DFT results

La_Ca in SnCa2O4 (Pbam, no. 55) (at the defect's most favorable μ limit) was studied in r2SCAN with HSE06 band edges, where its formation energy with the Fermi level at midgap equals -0.43 eV.

H_i in orthorhombic BaSiO3 (at the defect's most favorable μ limit) was studied in r2SCAN with HSE06 band edges, where its formation energy with the Fermi level at midgap equals 0.92 eV.

Within r2SCAN+rVV10 with HSE06 band edges, Ac vacancy in Ac3Si2S8I (C2/c) (site 8f at 0.2 0.38 0.68, in the growth that favours it most) (remark: further charges may be stable) is found to have a formation energy with the Fermi level at midgap of 1.14 eV.

Within r2SCAN with HSE06 band edges, V_Te in Be4Te3Se (P-4m2, no. 115) (2f (0.5, 0.5, 0.26), growth limit minimizing the defect's ΔHf) (remark: further charges may be stable) is found to have a formation energy with the Fermi level at midgap of 3.64 eV.

Within r2SCAN with HSE06 band edges, V_S in AgPS (Pnma, no. 62) (at the defect's most favorable μ limit) is found to have a formation energy with the Fermi level at midgap of 0.78 eV.

Within r2SCAN with HSE06 band edges, Pm_Ag in GaZn3AgS5 (P1, no. 1) (Wyckoff site 1a, (x, y, z) = (0, 0, 0), atomic chemical potentials minimizing the defect formation energy) (remark: further charges may be stable) is found to have a formation energy with the Fermi level at midgap of 2.04 eV.

Within r2SCAN with HSE06 band edges, Th_Rb in ThRb2F6 (P-62m, no. 189) (at the defect's most favorable μ limit) is found to have a formation energy with the Fermi level at midgap of -5.97 eV.

Mg_Na in PbNaB5O9 (P21/c, no. 14) (at the defect's most favorable μ limit) was studied in r2SCAN with HSE06 band edges (remark: further charges may be stable), where its formation energy with the Fermi level at midgap equals 0.93 eV.

V_O in monoclinic WCaSr2O6 (4e site at (0.27, 0.73, 0.45), most favorable growth conditions for the defect) was studied in r2SCAN with HSE06 band edges (remark: further charges may be stable), where its formation energy with the Fermi level at midgap equals -0.75 eV.

Sn_Sb in half-Heusler PtTmSb (at the defect's most favorable μ limit) was studied in r2SCAN with HSE06 band edges (remark: Its formation energy is below zero at every Fermi level, so either the crystal takes up this defect in bulk, or a competing phase that would limit it isn't listed), where its formation energy with the Fermi level at midgap equals -0.47 eV.

Cl_O in β-Y2Si2O7 (C2/m, no. 12) (2c site (0, 0, 0.5), most favorable growth conditions for this defect) was studied in r2SCAN with HSE06 band edges (remark: further charges may be stable), where its formation energy with the Fermi level at midgap equals 1.13 eV.

Within r2SCAN+rVV10 with HSE06 band edges, Tl on Pb's site in rock-salt PbTe (Fm-3m) (in the growth that favours it most) (remark: further charges may be stable) is found to have a formation energy with the Fermi level at midgap of -0.17 eV.